Q: What does PET-OMat-S (machine-learned potential) give for a Li substitutional on Sn (Li(Sn)) (site 1 of 7) in CdSn7O8 (space group P4mm) (1 in 14) (remark: doubtful: it includes the strain energy of another functional's geometry)?
A: The substitution energy is -0.79 eV.